## ordered Ba0.25Sr1.75TiTcO6 (P4/mmm, tetragonal)
r2SCAN meta-GGA results
max. atomic moment: 1.43 μB
saturation magnetization: 0.00 T
magnetic energy difference ΔE = E_other − EFM (lowest-energy other order): -408 meV per magnetic atom